Simulation summary

1. Ge(110) with every top Ge atom bearing a single H, etch step (*Ge)(*GeH)2Ge• + HF(g) → (*Ge)(*GeH)2GeF + H(g) (the dangling bond taking F from HF), 1.36 nm² cell: r²SCAN+rVV10 length of the newly formed Ge-F bond in the product 1.77 angstrom